First-principles data

Within r2SCAN, Sn substituting for In (next to 2 As and 2 P) in In2Ga4P3As3 [P1] (1 in 4) (remark: doubtful) is found to have a substitution energy of 1.25 eV.
Within HSE06, a platinum dopant on a manganese site in Ca2MnO6Sb [P21/m, #11] (substitution level 1/4) (remark: not the ground state) is found to have a substitution energy of 4.52 eV.
A boron dopant on a carbon site in AuCNb2 [P63/mmc, #194] (substitution level 1/8) was studied in r2SCAN, where its substitution energy equals 0.48 eV.
C substituting for N in AlBNP [Pmc21] (1 in 8) was studied in r2SCAN, where its substitution energy equals 2.59 eV.
A germanium dopant on a tin site (site 2 of 3) in Cu3La2PdSn4 [C222, #21] (substitution level 1/12) was studied in SevenNet-0 (machine-learned potential), where its substitution energy equals 0.08 eV.
A platinum dopant on a nickel site (12-fold site) in Ni5SiZr [P4/mmm, #123] (substitution level 1/20) was studied in LDA (remark: doubtful: it includes the strain energy of another functional's geometry), where its substitution energy equals -0.78 eV.
A sodium dopant on a lanthanum site in Cu2La2O5 [Pbam, #55] (substitution level 1/8) was studied in PET-MAD-S 1.6 (machine-learned potential), where its substitution energy equals 5.42 eV.
Within N12, a zinc dopant on a gallium site (site 2 of 2) in Ga3O2Sc9 [P-3m1, #164] (substitution level 1/6) (remark: doubtful: it includes the strain energy of another functional's geometry) is found to have a substitution energy of 0.91 eV.
Within r2SCAN, an indium dopant on a tin site in Ag2Pd9Sn [P4/mmm, #123] (substitution level 1/4) is found to have a substitution energy of -0.01 eV.
Within PET-MAD-S 1.6 (machine-learned potential), a hafnium dopant on a lanthanum site (3-fold site) in La5Ru2Zn [Fmmm, #69] (substitution level 1/20) is found to have a substitution energy of 0.36 eV.
A chlorine dopant on a carbon site (4-fold site) in Al8C3N4 [R-3m, #166] (substitution level 1/12) was studied in PBEsol, where its substitution energy equals 1.14 eV.
Hf substituting for Mo (site 1 of 2) in MoN [P31c] (1 in 24) was studied in r2SCAN+SOC (remark: doubtful: it includes the strain energy of another functional's geometry), where its substitution energy equals -2.06 eV.